Relaxed structures from a DFT study of Al on Hf's site near the interface of amorphous HfO2 on amorphous Al2O3

They can include metastable forms and reference structures, such as a clean host or a free molecule. Learned potentials proposed many of the starting structures, and made any amorphous part.

A periodic cell (Al105Hf79O316, charge +1), relaxed in HSE06:
500
Lattice="11 11 0 -11 11 0 0 0 23.3476" pbc="T T T"
Al -3.334 5.723 0
Al 3.262 18.349 0.048
Al 1.391 2.306 0.146
O 0.775 15.59 0.122
Hf -0.053 17.646 0.145
Hf -0.046 6.512 0.303
O 2.41 11.396 0.391
Hf -6.22 13.328 0.445
O 3.908 5.572 0.534
Hf 1.297 9.711 0.482
Hf 4.8 13.303 0.454
O -1.211 2.953 0.601
O -4.174 7.211 0.629
O 6.953 7.173 0.636
Hf -9.715 9.872 0.602
O -8.926 11.735 0.616
O -1.243 13.989 0.575
O 3.704 16.654 0.611
Hf -2.784 12.789 0.779
Hf 8.191 12.758 0.779
Hf 4.502 10.091 1.024
Hf -3.127 8.88 1.119
Hf 7.951 8.883 1.109
Hf -6.46 10.092 1.055
O 1.578 18.846 1.168
O -1.19 19.068 1.191
O -1.411 7.835 1.266
O 4.348 7.879 1.433
O -6.661 7.964 1.413
O -2.532 10.906 1.43
O 1.206 7.83 1.487
O 8.482 10.91 1.453
O -3.536 5.027 1.632
O -3.526 15.949 1.611
O 1.16 13.12 1.698
Hf 5.475 5.824 1.902
Hf -5.647 5.909 1.877
O 6.219 9.776 1.937
O 5.071 14.769 1.941
O 1.08 2.609 1.963
O -4.785 9.799 2.037
O -6.593 12.113 1.983
O 4.377 12.054 1.971
O -5.898 14.754 1.992
O -0.843 16.634 2.028
Al -0.395 3.615 2.089
O -0.715 5.339 2.087
O 0.422 10.22 2.232
Hf 0.104 14.864 2.176
O -8.034 10.058 2.31
O 2.97 9.876 2.368
O 0.423 21.115 2.395
O 7.001 12.735 2.536
O -3.918 12.779 2.579
Hf 2.361 11.857 2.771
Hf -8.653 12.057 2.779
Hf 2.915 7.837 3.023
Hf -0.456 8.547 2.968
O 1.65 15.526 3.095
Hf 2.878 19.058 3.057
Hf -0.388 19.397 3.1
O -2.56 9.118 3.191
O 8.415 9.055 3.194
Hf -2.511 5.259 3.337
Hf -2.489 16.296 3.316
O 4.065 6.188 3.376
Hf 7.378 10.909 3.41
Hf -3.569 10.955 3.448
O 3.906 17.356 3.365
O -1.512 3.358 3.466
O 1.611 6.241 3.534
O -4.389 6.503 3.525
O -4.277 17.496 3.518
O -1.375 14.52 3.574
Hf -5.556 13.693 3.713
Hf 5.378 13.711 3.693
O 1.189 18.319 3.74
O -1.589 7.008 4.097
O 0.984 7.417 4.058
O 3.568 12.871 4.126
O -7.43 12.969 4.125
O -1.553 17.987 4.206
O -3.871 3.965 4.351
O -3.817 14.998 4.364
O -1.946 11.638 4.463
O 9.003 11.557 4.466
O -9.648 11.921 4.484
O 1.335 11.925 4.472
O 4.566 15.291 4.622
Hf 2.659 16.193 4.643
Hf -3.472 7.947 4.749
O -7.599 8.857 4.75
Hf 7.527 7.956 4.775
O 3.39 8.555 4.764
O 6.421 9.764 4.819
O -6.309 15.232 4.756
Hf 2.895 5.222 4.928
O -0.233 9.218 4.89
O -4.446 9.834 4.942
O -0.24 20.154 5
O 6.513 12.534 5.101
O -4.438 12.574 5.13
Hf 8.443 13.493 5.057
Hf -2.493 13.564 5.093
O 1.923 3.569 5.46
Hf -0.169 11.128 5.479
Hf 10.82 11.097 5.455
O 1.978 14.533 5.597
Hf -5.247 5.614 5.652
O -3.211 6.065 5.745
Hf -5.11 16.566 5.747
O -3.16 17.074 5.836
O -5.179 7.643 5.892
O 5.818 7.58 5.898
O -0.9 5.09 6.025
Hf -0.436 7.225 5.992
Hf 4.69 9.274 6.035
O 1.397 6.072 6.147
Hf -6.282 9.343 6.068
O -6.752 11.344 6.081
O 4.217 11.252 6.079
Hf 2.688 12.649 6.122
Hf -8.324 12.655 6.114
O -0.889 16.075 6.143
O 1.368 17.069 6.065
Hf -0.42 18.2 6.081
O -0.675 2.08 6.16
O -2.302 8.544 6.247
O -0.656 13.112 6.212
O -2.37 19.587 6.287
O 3.847 16.978 6.438
O 3.883 5.914 6.538
O -9.54 11.034 6.818
O 1.45 11.032 6.824
O -2.846 3.179 6.911
O -2.855 14.192 6.949
Hf 0.651 4.151 6.985
O 4.407 13.806 7
O -6.607 13.867 7.046
Hf 0.686 15.127 7.028
Hf 5.686 12.222 7.204
Hf -5.305 12.284 7.239
O 0.931 8.262 7.285
O 0.974 19.231 7.312
O -1.078 10.648 7.377
O 9.945 10.647 7.391
O -4.688 5.013 7.506
Hf -2.518 5.12 7.451
Hf -3.059 9.846 7.507
O -3.236 11.839 7.525
O 7.765 11.826 7.478
Hf -2.477 16.118 7.548
Hf 7.966 9.843 7.598
O -4.65 16.034 7.621
O 5.916 10.105 7.698
O -5.099 10.172 7.73
Hf 2.579 17.969 7.702
O 1.662 2.461 7.784
O -1.285 6.853 7.835
Hf 2.489 6.998 7.772
O -7.281 8.732 7.817
O 3.716 8.691 7.821
O 1.655 13.42 7.842
O -1.31 17.912 7.888
Hf -1.534 1.807 8.06
Hf -1.538 12.804 8.108
O -0.885 3.822 8.386
O 1.568 5.261 8.413
Hf 0.65 9.973 8.371
O -0.879 14.813 8.447
O 1.551 16.326 8.414
Hf 0.686 20.96 8.36
Hf 4.957 15.024 8.65
O -7.106 11.822 8.675
O 3.911 11.775 8.676
Hf -6.084 15.056 8.693
O 6.047 13.326 8.936
O -4.967 13.371 8.975
O -2.635 9.201 9.289
O 4.171 16.882 9.308
O 0.041 0.842 9.355
O 4.133 5.921 9.36
O 8.437 9.25 9.385
Hf 4.31 9.904 9.425
Hf -6.704 9.952 9.434
O 0.017 11.815 9.373
O -2.603 5.477 9.502
Hf -8.779 12.681 9.62
Hf 2.252 12.653 9.632
O -2.561 16.494 9.578
O 3.213 3.516 9.722
O 2.148 10.335 9.741
O -8.85 10.364 9.743
O 3.243 14.496 9.678
Hf -1.551 7.324 9.817
O 2.111 7.29 9.868
O -0.028 8.725 9.905
Hf -1.511 18.339 9.885
O 2.302 18.304 9.925
O 0.051 19.687 9.913
O -2.087 2.184 9.969
O 5.827 8.445 10.027
O -5.215 8.47 10.005
O -2.076 13.188 10.014
Hf 2.184 5.229 10.319
Hf 2.247 16.209 10.295
O 5.859 10.918 10.445
Hf -1.407 4.061 10.508
O -5.146 10.948 10.453
O 0.802 3.769 10.554
O 0.846 14.774 10.569
Hf -1.362 15.057 10.552
O -5.379 14.99 10.82
O 5.651 14.962 10.773
Hf 4.619 7.112 10.919
Hf -6.461 7.156 10.866
Hf -5.426 12.883 10.905
Hf 5.609 12.868 10.884
O -0.466 6.04 10.989
Hf -3.731 9.591 11.034
O -0.43 17.041 11.023
Hf 7.281 9.596 11.079
O 3.63 8.891 11.191
O -7.354 8.976 11.241
Hf -0.799 0.862 11.29
Hf 1.511 8.879 11.341
Hf -0.79 11.854 11.318
O -7.309 12.479 11.258
O 3.729 12.481 11.267
Hf 1.541 19.907 11.374
O -2.612 7.858 11.453
O -2.576 18.875 11.511
O 1.277 1.447 11.595
O 1.307 12.434 11.591
O -2.738 11.262 11.743
O 8.248 11.29 11.749
O -2.753 4.425 12.023
Al -4.48 4.751 12.04
O 3.211 5.988 12
O -4.848 6.49 11.998
O 6.207 6.473 12.032
O 3.235 16.941 12.006
O -0.834 2.715 12.109
O 0 10.106 12.104
O -0.79 13.709 12.136
O -2.726 15.399 12.056
Al -4.446 15.725 12.07
O -0.018 21.12 12.092
Al 0.871 3.172 12.232
Al 0.914 14.166 12.24
Al -8.276 12.199 12.746
Al 2.749 12.186 12.749
O -4.542 13.045 12.706
O 6.456 13.054 12.705
Al -0.26 6.264 12.752
O 1.104 7.443 12.815
Al -0.223 17.257 12.782
O 1.131 18.447 12.823
Al -3.502 7.319 12.944
O -4.14 9.078 12.966
O 6.857 9.073 12.998
Al -3.465 18.314 12.986
O 0.663 4.781 13.085
O 0.69 15.769 13.1
O -8.885 10.44 13.213
O 2.133 10.439 13.228
Al -2.894 12.284 13.325
Al 8.109 12.315 13.323
O 2.231 2.901 13.37
O 2.257 13.88 13.383
O -1.934 6.317 13.535
Al 2.725 6.604 13.631
O -1.907 17.3 13.56
Al 2.749 17.586 13.626
O -6.773 11.628 13.659
O 4.242 11.62 13.678
O -1.172 11.711 13.653
O 9.82 11.731 13.657
O -4.429 4.581 13.827
O -4.411 15.566 13.85
Al -2.641 4.528 13.95
Al 0.34 10.642 13.878
Al 0.322 21.659 13.867
O -7.473 8.182 13.989
O 3.531 8.182 13.992
Al -2.62 15.502 13.972
Al -5.382 12.506 14.206
Al 5.622 12.523 14.208
O -2.383 2.795 14.279
Al -7.437 10.001 14.269
Al 3.572 9.999 14.29
O -2.386 13.763 14.285
O 4.365 5.85 14.46
O -3.99 11.425 14.513
O 7.02 11.449 14.521
O 4.372 16.861 14.473
Al 1.51 4.077 14.682
O -4.258 7.309 14.713
O 6.754 7.276 14.723
Al -4.179 9.655 14.65
Al 6.821 9.686 14.666
Al 1.521 15.066 14.687
O 0.849 1.184 14.88
Al -0.796 2.103 14.898
O 0.85 12.167 14.898
Al -0.792 13.081 14.897
Al -6.121 7.525 15.015
Al 4.888 7.514 15.01
O 1.935 5.83 15.078
Al -5.627 15.588 15.102
Al 5.378 15.598 15.109
O 1.954 16.818 15.067
O -0.195 9.604 15.209
O -0.203 20.616 15.195
O -0.189 3.803 15.317
O -5.84 9.479 15.278
O 5.168 9.47 15.288
O -0.187 14.782 15.304
O -5.798 13.786 15.364
O 5.214 13.796 15.376
O -2.786 9.143 15.616
O 8.212 9.149 15.616
O -2.608 5.189 15.77
O -7.967 10.784 15.783
O 3.036 10.771 15.807
O -2.592 16.159 15.784
Al -2.822 7.273 15.881
Al -2.81 18.274 15.878
O 2.369 3.178 15.999
Al -8.839 12.326 16.048
O 2.384 14.164 15.997
Al 2.167 12.319 16.058
O -1.047 7.052 16.198
O -1.042 18.051 16.182
Al -1.692 10.376 16.348
Al 9.308 10.393 16.336
O -1.389 12.167 16.296
O 9.622 12.191 16.301
Al -0.79 5.16 16.422
Al -0.783 16.141 16.408
Al 0.028 8.425 16.504
Al 0.028 19.43 16.487
O -6.713 7.338 16.676
O 4.299 7.325 16.669
Al 2.23 6.239 16.817
Al 2.251 17.24 16.803
O -5.17 15.833 16.855
O 5.826 15.861 16.862
Al -6.699 10.302 17.013
Al 4.295 10.307 17.046
Al -5.534 13.397 17.14
O 1.591 7.902 17.181
Al 5.476 13.398 17.153
O 1.594 18.902 17.154
Al -3.39 4.619 17.298
O -5.753 11.729 17.288
O 5.26 11.726 17.301
O -3.78 13.792 17.347
O 7.224 13.818 17.347
Al -3.382 15.581 17.3
O 0.701 16.466 17.305
O 0.683 5.479 17.355
O -3.689 7.14 17.467
Al -2.512 12.604 17.547
Al 8.492 12.629 17.546
O -3.681 18.138 17.452
O -0.648 9.684 17.635
O -3.008 10.926 17.605
O 7.991 10.953 17.583
O -0.654 20.693 17.615
Al 2.486 3.376 17.796
Al -5.422 7.62 17.815
Al 5.593 7.62 17.797
O -8.585 12.54 17.762
O 2.451 12.538 17.769
Al 2.525 14.379 17.785
O -1.468 4.328 17.894
O 3.151 5.165 17.89
O -1.429 15.274 17.89
O 3.174 16.164 17.88
O -5.509 9.34 18.03
O 5.491 9.337 18.051
O -8.087 10.08 18.221
O 2.902 10.079 18.258
Al 4.865 4.961 18.406
O -6.64 14.156 18.392
O 4.385 14.161 18.413
Al 4.882 15.97 18.439
Al 2.036 8.668 18.715
Al -4.14 10.213 18.704
Al 6.876 10.227 18.692
Al 2.063 19.664 18.686
O 1.148 14.542 18.929
O 1.12 3.538 18.978
Al 0.104 5.045 19.031
O -3.441 5.076 19.037
Al 0.121 16.032 18.972
O -3.395 16.058 19.029
O -1.876 2.024 19.117
O 5.296 6.555 19.137
O -1.867 12.982 19.115
O -5.729 6.58 19.18
Al -3.047 6.901 19.241
O -1.26 17.676 19.248
Al -2.997 17.894 19.184
Al -0.332 21.359 19.238
Al -0.341 10.362 19.258
Al -8.35 11.53 19.268
Al 2.63 11.547 19.288
O -1.307 6.755 19.387
O 7.671 8.808 19.448
Al -2.219 3.807 19.548
O -3.396 8.788 19.497
O -10.175 11.617 19.609
O 0.801 11.643 19.604
Al -2.175 14.774 19.552
O 0.591 8.938 19.722
O 0.595 19.927 19.66
O 1.12 17.226 19.905
O 1.092 6.235 19.997
O -7.99 7.992 19.978
O 3.013 7.979 19.983
O -4.322 11.428 20.07
O 6.694 11.449 20.056
Al 0.965 2.298 20.24
Al 0.923 13.351 20.216
O -5.644 15.407 20.223
O 9.357 10.718 20.329
O -8.279 13.048 20.299
O 2.692 13.056 20.32
O 5.32 15.441 20.271
Al -0.111 18.438 20.288
Al -0.116 7.465 20.422
O -1.652 10.685 20.359
Al -7.056 14.263 20.412
Al 3.921 14.266 20.449
O -0.796 4.226 20.528
O -7.245 10.712 20.539
Al -2.742 12.231 20.509
Al 8.265 12.259 20.51
O -0.716 15.112 20.543
O 3.749 10.729 20.564
Al 2.649 6.406 20.801
O -3.174 13.986 20.818
O 7.814 14.015 20.838
Al 2.639 17.404 20.792
Al 5.751 6.055 20.905
O -3.704 17.928 20.924
Al -5.365 6.102 21.007
O -3.776 6.919 21.006
O 3.019 4.667 21.137
Al 7.208 8.659 21.137
Al 3.971 8.986 21.102
Al -3.833 8.658 21.191
Al -7.07 8.976 21.165
Al -5.725 11.323 21.241
Al 5.301 11.33 21.235
O 2.983 15.653 21.172
O 5.661 9.411 21.387
O -5.369 9.412 21.478
O -5.968 13.276 21.462
O 5.037 13.271 21.464
Al -4.605 14.473 21.597
Al 6.374 14.502 21.611
O 4.439 7.041 21.651
O -6.709 7.075 21.751
O -0.47 18.699 21.935
O 0.454 2.441 21.958
O 0.529 13.417 21.98
O -0.27 7.731 22.124
Al -1.577 10.477 22.102
Al 9.424 10.462 22.063
Al -0.664 3.912 22.325
O -2.493 11.97 22.285
O 8.534 11.977 22.284
O -4.717 5.077 22.434
Al -0.625 14.857 22.397
O -4.614 16.07 22.355
O 1.912 17.544 22.443
O -2.783 9.245 22.481
O 8.185 9.275 22.461
O 2.085 6.59 22.559
O -0.016 10.526 22.745
O -0.044 21.408 22.735
O -1.683 5.385 22.824
O 3.245 9.032 22.835
O -1.631 16.379 22.777
Al 2.595 4.802 22.9
O -7.839 9.184 22.854
Al 2.536 15.762 22.941
O -5.811 11.404 23.036
O 5.27 11.379 23.031
Al 3.637 7.241 23.247
O 2.98 3.102 23.303
O 0.802 4.573 23.273
Al 1.591 12.912 23.312
O -4.318 13.726 23.279
O 6.697 13.733 23.273
O 2.996 14.03 23.257
Al -3.267 16.67 23.334

A periodic cell (Al105Hf79O316, net moment 1 μB), relaxed in HSE06:
500
Lattice="11 11 0 -11 11 0 0 0 23.3476" pbc="T T T"
O 0.827 4.544 0.023
Al 3.346 7.265 0.005
Al -3.281 16.69 0.028
Al 1.457 2.119 0.097
O 0.753 15.595 0.138
Hf -0.062 17.629 0.197
Hf 0.069 6.522 0.271
Hf 1.209 9.583 0.32
Hf 4.78 13.337 0.436
O 3.802 5.583 0.538
O 2.405 11.265 0.489
O -8.755 11.586 0.531
Hf -6.234 13.29 0.464
O -1.202 3.078 0.628
O 6.953 7.205 0.644
O -4.009 7.253 0.619
Hf -9.691 9.797 0.565
O -1.269 14.002 0.566
O 3.796 16.549 0.555
Hf -2.8 12.799 0.799
Hf 8.246 12.84 0.814
Hf -6.427 10.049 1.036
Hf 4.491 10.08 0.996
Hf -2.968 8.898 1.135
Hf 7.936 8.92 1.1
O 1.7 7.672 1.158
O -1.111 8.021 1.235
O -1.241 19.053 1.193
O 1.368 18.835 1.347
O -6.625 7.872 1.394
O 4.384 7.931 1.366
O 8.516 10.96 1.446
O -2.462 10.929 1.468
O -3.506 5.011 1.551
O -3.574 15.984 1.647
O 1.072 13.035 1.709
O 1.043 2.337 1.853
Hf -5.595 5.86 1.893
Hf 5.379 5.874 1.853
O 6.238 9.852 1.894
O -0.731 5.48 1.997
O -4.715 9.774 1.952
O -6.582 12.06 2
O 4.418 12.174 1.984
O -5.942 14.749 1.958
O 5.11 14.791 1.958
Al -0.105 3.766 2.145
O -0.872 16.604 2.055
Hf 0.065 14.83 2.188
O 0.746 9.888 2.285
O -7.986 9.95 2.303
O 0.492 21.164 2.377
O 3.309 9.999 2.608
O -3.936 12.759 2.59
O 7.079 12.789 2.59
Hf 2.39 11.832 2.78
Hf -8.684 11.928 2.767
Hf 2.894 8.029 3.038
Hf -0.334 19.388 3.038
O 1.328 4.538 3.101
Hf -0.336 8.361 3.14
O 1.632 15.488 3.093
Hf 2.864 18.984 3.061
Hf -2.474 5.237 3.246
O -2.537 9.057 3.21
O 8.409 9.079 3.176
O 3.851 6.281 3.279
O -1.419 3.443 3.449
Hf -3.58 10.918 3.427
Hf 7.396 10.922 3.39
Hf -2.555 16.293 3.365
O 3.909 17.296 3.355
O -4.346 6.469 3.503
O -4.425 17.496 3.532
O -1.449 14.5 3.572
O 1.199 7.186 3.694
Hf -5.632 13.71 3.695
Hf 5.365 13.67 3.678
O 1.181 18.294 3.857
O -7.472 12.912 4.112
O 3.543 12.873 4.148
O -1.568 6.939 4.167
O -1.573 18.015 4.157
O -3.827 4.001 4.332
O -3.913 14.961 4.359
O -1.972 11.592 4.474
O 9 11.591 4.478
O -9.673 11.915 4.491
O 1.317 11.869 4.468
O -6.473 15.298 4.609
O 4.579 15.253 4.635
Hf 2.66 16.139 4.648
Hf 2.632 5.266 4.681
Hf 7.503 7.965 4.747
O -7.635 8.815 4.744
Hf -3.502 7.924 4.752
O 6.404 9.783 4.791
O 3.29 8.565 4.9
O -4.525 9.792 4.855
Hf -2.521 2.544 5.022
O -0.208 9.157 4.977
O -0.248 20.167 4.952
O -4.485 12.55 5.128
O 6.506 12.584 5.133
Hf -2.56 13.524 5.076
O 1.945 3.566 5.528
Hf -0.186 11.106 5.493
Hf 10.799 11.093 5.45
O 1.943 14.502 5.595
Hf -5.249 16.59 5.641
Hf -5.248 5.58 5.679
O -3.212 17.03 5.705
O -5.245 7.608 5.829
O -3.248 6.114 5.855
O 5.818 7.607 5.92
Hf -6.306 9.327 6.039
Hf 4.674 9.286 6.036
Hf -0.388 18.203 6.008
O -0.949 5.078 6.12
O 1.305 6.079 6.067
Hf -0.51 7.187 6.096
O -6.78 11.318 6.086
O 4.219 11.274 6.088
Hf 2.67 12.633 6.137
Hf -8.343 12.657 6.093
O -0.907 16.079 6.092
O 1.371 17.024 6.083
O -0.666 2.103 6.176
O -2.358 8.583 6.245
O -0.685 13.081 6.194
O -2.395 19.589 6.253
O 3.785 5.953 6.391
O 3.838 16.925 6.457
O -9.554 11.029 6.818
O 1.437 11.019 6.845
O -2.859 3.169 6.905
O -2.869 14.188 6.925
Hf 0.642 4.128 6.992
O 4.369 13.811 7.022
O -6.593 13.852 7.001
Hf 0.658 15.133 7.023
Hf 5.692 12.245 7.186
Hf -5.312 12.265 7.2
O 0.904 8.221 7.324
O 0.977 19.222 7.285
O -1.08 10.631 7.406
O 9.929 10.636 7.379
O -4.718 4.981 7.542
Hf -2.562 5.096 7.505
O -3.239 11.829 7.495
O 7.755 11.823 7.514
O -4.699 16.041 7.514
Hf -2.522 16.136 7.459
Hf -3.055 9.841 7.562
Hf 7.942 9.839 7.575
Hf 2.522 6.987 7.675
O -5.097 10.144 7.708
O 5.899 10.131 7.705
Hf 2.571 17.947 7.702
O 1.648 2.443 7.804
O -7.281 8.706 7.812
O 3.703 8.704 7.836
O 1.622 13.425 7.848
O -1.323 17.911 7.826
O -1.375 6.892 7.887
Hf -1.546 1.804 8.066
Hf -1.547 12.804 8.091
Hf 0.671 20.95 8.341
O -0.897 3.811 8.424
O 1.546 5.306 8.381
Hf 0.65 9.947 8.384
O -0.907 14.814 8.416
O 1.524 16.321 8.426
Hf -6.06 15.04 8.646
O -7.098 11.808 8.682
O 3.87 11.786 8.679
Hf 4.904 15.012 8.662
O 6.017 13.33 8.948
O -4.957 13.355 8.945
O 4.157 5.896 9.306
O 4.136 16.885 9.312
O 0.026 0.822 9.356
O -2.617 9.23 9.355
O 8.413 9.233 9.359
Hf -6.706 9.932 9.417
Hf 4.292 9.927 9.425
O 0.006 11.809 9.38
O -2.591 16.493 9.513
O -2.617 5.469 9.55
Hf -8.769 12.662 9.61
Hf 2.223 12.653 9.632
O 3.225 3.504 9.669
O -8.856 10.347 9.729
O 3.198 14.504 9.71
O 2.131 10.334 9.759
Hf -1.54 18.33 9.833
Hf -1.567 7.325 9.877
O 2.224 7.295 9.892
O -0.006 8.682 9.929
O 2.264 18.304 9.927
O 0.025 19.683 9.896
O -2.093 2.177 9.984
O -5.213 8.456 10.012
O 5.805 8.455 10.016
O -2.099 13.182 9.998
Hf 2.229 5.221 10.27
Hf 2.199 16.218 10.311
O -5.154 10.938 10.447
Hf -1.401 4.056 10.527
O 5.852 10.927 10.45
Hf -1.401 15.06 10.517
O 0.818 3.806 10.572
O 0.796 14.779 10.564
O -5.373 14.982 10.792
O 5.628 14.967 10.795
Hf -6.468 7.142 10.872
Hf 4.564 7.133 10.872
Hf -5.418 12.885 10.882
Hf 5.599 12.871 10.896
O -0.489 6.043 11.027
O -0.458 17.044 10.996
Hf -3.752 9.595 11.065
Hf 7.271 9.594 11.062
O 3.636 8.932 11.222
O -7.363 8.963 11.231
Hf -0.798 0.86 11.287
Hf -0.804 11.852 11.311
O -7.299 12.499 11.26
O 3.714 12.483 11.266
Hf 1.525 19.898 11.348
Hf 1.523 8.88 11.357
O -2.63 7.865 11.497
O -2.603 18.857 11.475
O 1.284 1.455 11.583
O 1.285 12.444 11.599
O -2.751 11.265 11.757
O 8.252 11.279 11.753
O -2.751 4.422 12.048
O 3.213 5.957 11.997
O -4.858 6.486 12.015
O 6.16 6.488 12.016
O -2.751 15.423 12.032
O 3.219 16.951 12.014
O -0.823 2.712 12.11
Al -4.478 4.746 12.053
O -0.007 10.11 12.108
O -0.829 13.709 12.122
Al -4.476 15.745 12.052
O -0.016 21.118 12.092
Al 0.879 3.184 12.236
Al 0.875 14.171 12.235
Al -8.273 12.206 12.741
Al 2.738 12.202 12.747
O -4.546 13.051 12.696
O 6.463 13.064 12.712
Al -0.257 6.26 12.781
O 1.112 7.435 12.828
Al -0.249 17.266 12.756
O 1.114 18.448 12.812
Al -3.522 7.316 12.974
O -4.169 9.079 12.993
O 6.866 9.079 12.99
Al -3.491 18.315 12.961
O 0.637 4.768 13.126
O 0.661 15.778 13.092
O 2.13 10.45 13.226
O -8.887 10.457 13.223
Al -2.894 12.305 13.323
Al 8.114 12.315 13.324
O 2.23 2.899 13.38
O 2.235 13.9 13.372
O -1.925 17.31 13.545
O -1.938 6.324 13.569
Al 2.737 6.595 13.627
Al 2.734 17.603 13.629
O -6.772 11.633 13.661
O 4.24 11.642 13.675
O -1.178 11.722 13.662
O 9.823 11.733 13.665
O -4.423 4.595 13.846
O -4.424 15.575 13.837
Al 0.336 10.656 13.875
Al 0.324 21.662 13.871
Al -2.636 4.531 13.968
O -7.48 8.193 14.001
O 3.528 8.186 13.997
Al -2.633 15.52 13.953
Al -5.384 12.521 14.196
Al 5.626 12.534 14.214
O -2.376 2.797 14.287
Al -7.441 10.013 14.274
Al 3.572 10.009 14.278
O -2.387 13.784 14.281
O 4.369 5.859 14.469
O -3.989 11.446 14.518
O 7.019 11.452 14.521
O 4.363 16.869 14.485
Al 1.507 4.075 14.697
O -4.259 7.299 14.737
O 6.748 7.293 14.72
Al -4.181 9.68 14.665
Al 6.824 9.687 14.66
Al 1.51 15.078 14.677
O 0.846 1.186 14.901
Al -0.793 2.103 14.913
O 0.851 12.183 14.891
Al -0.795 13.096 14.898
Al -6.122 7.533 15.021
Al 4.885 7.523 15.013
O 1.949 5.825 15.082
Al -5.625 15.595 15.107
Al 5.384 15.617 15.122
O 1.935 16.831 15.068
O -0.192 9.619 15.211
O -0.202 20.621 15.204
O -5.84 9.491 15.287
O 5.168 9.483 15.285
O -0.189 14.794 15.311
O -0.183 3.795 15.359
O -5.795 13.791 15.367
O 5.227 13.814 15.383
O -2.781 9.152 15.614
O 8.207 9.161 15.627
O -2.59 5.189 15.801
O -7.962 10.788 15.794
O 3.047 10.794 15.791
O -2.598 16.174 15.777
Al -2.8 7.274 15.88
Al -2.819 18.286 15.883
O 2.384 3.179 16.007
Al 2.173 12.335 16.047
O 2.382 14.184 15.99
Al -8.833 12.33 16.056
O -1.028 7.061 16.211
O -1.049 18.061 16.188
Al -1.685 10.388 16.345
O -1.378 12.183 16.302
O 9.612 12.197 16.312
Al -0.766 5.168 16.446
Al 9.302 10.403 16.35
Al -0.792 16.153 16.412
Al 0.042 8.44 16.504
Al 0.024 19.439 16.498
O 4.293 7.334 16.676
O -6.688 7.353 16.685
Al 2.265 6.249 16.819
Al 2.223 17.242 16.805
O -5.167 15.843 16.858
O 5.836 15.886 16.878
Al -6.69 10.297 17.016
Al 4.317 10.326 17.023
Al -5.525 13.395 17.141
O 1.609 7.917 17.159
Al 5.492 13.42 17.158
O 1.591 18.906 17.164
Al -3.383 4.663 17.339
O -5.742 11.726 17.304
O 5.276 11.748 17.292
O -3.776 13.8 17.334
Al -3.379 15.591 17.295
O 0.683 16.479 17.325
O 0.715 5.492 17.365
O 7.239 13.851 17.378
O -3.644 7.151 17.483
Al -2.506 12.62 17.548
O -3.688 18.15 17.459
O -0.645 9.695 17.635
O -3 10.943 17.597
O 7.994 10.964 17.607
Al 8.494 12.641 17.567
O -0.658 20.699 17.627
Al 2.511 3.381 17.801
Al -5.383 7.627 17.807
Al 5.585 7.63 17.812
O -8.558 12.54 17.767
O 2.451 12.551 17.756
Al 2.523 14.386 17.781
O -1.426 4.38 17.947
O 3.181 5.166 17.9
O -1.441 15.289 17.891
O 3.161 16.183 17.88
O -5.491 9.343 18.031
O 5.504 9.351 18.039
O -8.075 10.065 18.231
O 2.927 10.099 18.223
Al 4.899 4.965 18.435
O -6.611 14.156 18.411
O 4.379 14.179 18.395
Al 4.864 15.991 18.433
Al 2.079 8.683 18.683
Al -4.135 10.237 18.698
Al 6.88 10.231 18.711
Al 2.068 19.654 18.704
O 1.151 14.553 18.94
O 1.149 3.539 18.98
Al 0.149 5.051 19.049
Al 0.11 16.035 18.996
O -3.409 16.065 19.023
O -1.852 2.037 19.126
O -3.393 5.122 19.081
O -1.887 13.008 19.121
O -5.7 6.592 19.166
O 5.303 6.566 19.161
Al -0.322 10.386 19.247
Al -3.025 17.899 19.209
Al -2.992 6.958 19.27
Al -8.341 11.52 19.271
Al 2.65 11.548 19.271
O -1.282 17.701 19.291
Al -0.331 21.363 19.251
O -1.274 6.86 19.516
O -3.37 8.837 19.503
O 7.656 8.81 19.473
Al -2.18 3.827 19.578
O -10.165 11.617 19.605
O 0.821 11.662 19.59
Al -2.191 14.796 19.563
O 0.654 8.992 19.7
O 0.597 19.927 19.668
O 3.055 7.961 19.922
O 1.105 17.223 19.946
O 1.113 6.269 19.973
O 3.007 18.97 20.002
O -4.312 11.437 20.068
O 6.701 11.446 20.082
Al 0.981 2.301 20.242
Al 0.954 13.352 20.222
O -8.261 13.023 20.3
O 2.717 13.052 20.302
O -5.627 15.421 20.255
O 5.311 15.454 20.25
Al -0.116 18.449 20.322
O -1.598 10.738 20.384
O 9.368 10.73 20.351
Al -7.026 14.232 20.398
Al 3.927 14.275 20.445
Al -0.015 7.552 20.483
O -7.228 10.692 20.546
O 3.756 10.707 20.543
Al -2.749 12.258 20.522
Al 8.279 12.273 20.524
O -0.735 15.154 20.542
O -0.744 4.205 20.563
Al 2.704 6.37 20.749
O -3.171 14.016 20.845
O 7.815 14.024 20.82
Al 2.626 17.381 20.826
Al -5.288 6.099 20.951
Al 5.706 6.079 20.976
O -3.736 6.971 21.012
O -3.734 17.933 20.954
O 3.025 4.611 21.094
Al 3.969 8.94 21.11
Al -3.778 8.708 21.209
Al 7.203 8.669 21.166
Al -7.04 8.965 21.152
Al -5.71 11.327 21.247
Al 5.285 11.325 21.24
O 2.962 15.628 21.193
O 5.649 9.403 21.437
O -5.939 13.256 21.448
O -5.341 9.409 21.493
O 5.042 13.294 21.454
Al -4.608 14.491 21.632
Al 6.392 14.498 21.619
O -6.638 7.038 21.709
O 4.351 7.032 21.692
O 0.489 2.418 21.969
O 0.521 13.437 21.966
O -0.389 18.725 21.985
Al 9.44 10.512 22.095
Al -1.524 10.567 22.128
O 0 8.049 22.196
O -2.552 11.982 22.297
O 8.578 12.039 22.3
Al -0.613 3.905 22.386
O -4.629 5.097 22.378
O 1.999 6.462 22.409
Al -0.638 14.87 22.394
O -4.647 16.085 22.413
O -2.679 9.272 22.475
O 8.207 9.308 22.454
O 1.976 17.545 22.522
O -1.578 5.521 22.744
O 3.148 9.044 22.768
O -1.652 16.396 22.789
O -0.018 21.469 22.758
Al 2.583 4.739 22.866
O -7.81 9.076 22.857
O -0.016 10.857 22.875
O -5.794 11.384 23.036
O 5.214 11.418 23.022
Al 2.518 15.686 22.968
O 2.983 3.037 23.261
Al -3.256 5.764 23.287
Al 1.481 12.742 23.327
O -4.336 13.731 23.301
O 6.704 13.735 23.278
O 2.908 13.93 23.278
Al 3.47 18.239 23.305
